Calculations on Cd4MnFe4Al6S20 in I-42m (elements: Cd and Mn) with r²SCAN yield a lowest Cd–Mn antisite pair formation energy of 0.06 eV.